DFT results

Within r2SCAN on r2SCAN+rVV10 geometries, a free-standing (001) film of 4 cation layers cut from tetragonal (P42/nmc) HfO2 (indexed on a 3.6 × 3.6 × 5.2 Å cell, with 2 H2O taken up on each face per 25 Å² cell) (remark: not checked against measurements; the film left that phase as it relaxed, and what it became depends on the search) is found to have an excess energy per surface area (mean of both faces, relative to the crystal and free H2O at 0 K) of -0.316 J/m² and an energy relative to the bulk monoclinic (P21/c) phase and free H2O at 0 K of 22.3 meV per cation.

RuH<sub>2</sub>(PF<sub>3</sub>)<sub>2</sub>* dissociation to RuH<sub>2</sub>(PF<sub>3</sub>)* + PF<sub>3</sub>* on RuAl(100)-Al was studied in harmonic transition-state theory on r2SCAN+rVV10//rev-vdW-DF2 (remark: the same calculation in rev-vdW-DF2 missed its lab check on barriers), where its log10 of the forward rate constant in s⁻¹ (200 °C) equals -7.8, its log10 of the forward rate constant in s⁻¹ (300 °C) equals -3.9 and its log10 of the forward rate constant in s⁻¹ (400 °C) equals -1.2.

the Cu-decorated Σ3(111)/[1-10] coherent twin GB in fcc-Ir (occupying Ir lattice sites, 5.21 solutes per nm²) was studied in PBEsol+SOC + Landauer transport (remark: the same calculation in r2SCAN missed its lab check on pure metals' clean boundaries; may not be converged), where its specific resistance added to the clean boundary's equals 0.418 fΩ m², its specific resistance equals 0.556 fΩ m², its mean electron reflection probability equals 50.3 % and its Landauer conductance per area equals 0.9044 ×10¹⁵ S/m².

Within transition-state theory on RPBE//r2SCAN+rVV10, the reaction Ga (adatom) + In (top layer) → Ga (top layer) + In (adatom) (an adatom's exchange into the top layer) on clean (110) surface of InAs (surface supercell of 1.57 nm²) (remark: not checked against measurements) is found to have a log10 of the rate constant of crossing the barrier in s⁻¹ (400 °C) of 5.8, a log10 of the rate constant of crossing the barrier in s⁻¹ (550 °C) of 7.0 and a log10 of the rate constant of crossing the barrier in s⁻¹ (700 °C) of 7.9.